crystal	space group	system	functional	remark	result
substitutional N on an O site near the amorphous HfO2/amorphous InGaZn4O7 interface	-	1.7 Å into the amorphous HfO2 from interface 2, at a site bonded to 3 Hf, Fermi level at the VBM of amorphous InGaZn4O7, against N2 molecules and O2 molecules	DFT-HSE06	one site in one model; includes a wider rearrangement of the stack; not converged with the cell's size; not checked against measurements	ΔEf, charge state +5 -6.54 eV; ΔEf, charge state +4 -4.26 eV; ΔEf, charge state +3 -1.07 eV
gallium nitride (GaN)	-	Fe_Ga–N_i center, charge 0, spin 2, about Cs symmetry, nucleus: Fe with 5 N at 1.77 to 2.06 Å, part of the defect and with the most spin	PBEsol on HSE06 geometries	transition-metal guests' couplings missed their lab check; the orbital term is left out, and may be large	isotropic component of the ⁵⁷Fe A tensor -11.0 MHz; anisotropic ⁵⁷Fe hyperfine coupling constant b (A∥ = a + 2b) -3.96 MHz
a-In–Ga–Zn–O with cation ratio In:Ga:Zn = 2:1:2	-	Ga atom (bonded to 4 O; 3.05 Å from the defect) at an O vacancy holding two H (charge 0; as two H on metals; the missing O was bonded to 2 In and 1 Zn; nearest metals Zn at 2.0 Å, In at 2.1 Å, Zn at 2.9 Å, In at 3.1 Å and Zn at 3.4 Å)	DFT-r2SCAN	not checked against measurements; a learned potential made the glass; includes a lasting rearrangement of the glass; with the core hole its sign may differ	initial-state Ga 1s core-level shift (CLS) from the mean Ga binding energy in the defect-free film 0.09 eV; initial-state gallium 1s core-electron binding energy minus that of the same atom without the defect 0.00 eV
SiBr3CH3* → SiBr2CH3* + Br* on Si-terminated HfSi(210) (b < c < a)	-	-	RPBE//rev-vdW-DF2	not checked against measurements	ΔE of reaction with adsorbates at infinite separation -1.70 eV
oxygen vacancy in 1:1:1 amorphous In-Ga-Sn oxide (In:Ga:Sn cation ratio)	-	averaged across sites	DFT-r2SCAN	a learned potential made the glass; not checked against measurements	Em,min for one vacancy hop, q = +2 0.76 eV
bare monoclinic HfO2(-111)	-	O atom (in C3H5O2; bonded to C, and to Hf of the surface; one of 2 alike) of reacted EtCOOH (split into C3H5O2 (on Hf) and H (on O)), coverage 0.76 per nm²	r2SCAN ΔSCF on r2SCAN+rVV10 geometries	its lab check passed, but had no case like this; other products may be lower	BE(O 1s) relative to E_vac of the surface prior to adsorption (single-line experimental calibration) 537.17 eV; O 1s binding energy shift relative to the substrate peak 1.68 eV; initial-state part of BE(O 1s) − BE(substrate O 1s) 0.60 eV; final-state contribution to the O 1s core-level shift relative to the substrate peak 1.08 eV
CpH adsorbed on Al/Cu-terminated η2-CuAl(001) (axes b < c < a)	-	-	detailed balance with unit sticking on RPBE//rev-vdW-DF2	the same calculation in rev-vdW-DF2 missed its lab check on binding energies	log10 k_des (s⁻¹) at 200 °C 11.9; log10 k_des (s⁻¹) at 300 °C 13.0; log10 k_des (s⁻¹) at 400 °C 13.7
substitutional chlorine impurity (Cl_O) in an amorphous oxide of Ga and Zn in the atomic ratio 1:2	-	n-type limit (EF at the CBM), references ½Cl2 and ½O2	DD-PBE0	a learned potential made the glass; not checked against measurements	standard deviation of the site-dependent formation energy for the charge state q = +1 0.37 eV
Pt(111)/w-Al0.67Sc0.33N(0001)/Pt(111) capacitor in short circuit	-	8 cation planes thick, ordered alloy with zigzag chains of the rarer cation, fcc Pt strained to fit the film, abrupt single-domain model, with W in place of the metal of the electrode's first plane at its top interface, polarized away from the top interface, at the interface that the polarization points away from	r2SCAN+rVV10	not checked against measurements	areal density of Sc(film)–W(electrode) contacts 14.5 per nm²; shortest Sc(film)–W(electrode) distance 2.71 Å; average Sc–W contact length (Sc in the film, W in the electrode) 3.20 Å
diamond (C)	-	O_C center, total magnetic moment 1 μB for q = +1 and 0 μB for q = 0	HISS	the spin is unsure; may be a broken-symmetry spin state; such values missed their lab check	relaxation energy in charge state +1, from the equilibrium geometry of charge state 0 1.01 eV; Huang–Rhys factor in charge state +1, starting from the geometry of charge state 0 12; 1D effective phonon energy ħΩ, charge +1, +1/0 CCD 86 meV; relaxation energy in charge state 0, from the equilibrium geometry of charge state +1 1.26 eV; Huang–Rhys factor in charge state 0, starting from the geometry of charge state +1 16; 1D effective phonon energy ħΩ, charge 0, +1/0 CCD 81 meV
a Si vacancy near the interface of Al2O3 on 4H-SiC(0001)	-	0.8 Å into the 4H-SiC from interface 1, the Si face, (0001), of 4H-SiC against Al2O3, at a site bonded to 3 C + 1 O, Fermi level at the VBM of 4H-SiC, against Si	DFT-r2SCAN	one site in one model; the defect moves or rebonds away from this site; a broken-symmetry spin state; not checked against measurements	ΔEf, charge state 0 8.10 eV
hexagonal La2O3	P-3m1	Si on La's site next to a vacancy of La, charge -1, spin 1/2, about C1 symmetry, nucleus: La with 7 O at 2.36 to 2.88 Å, 4.56 Å from the atom with the most spin	PBEsol on HSE06 geometries	this charge is never the stable one	integrated spin magnetization in the atom's Voronoi volume 0.007 electrons